With PBE, we obtain for Mo₄S₅TeSe₂ [Pm] (remark: doubtful: it includes the strain energy of another functional's geometry) an energy of mixing from Mo4S5Se3 and Mo4S5Te3 in the Pm structure of 1.555 meV/atom.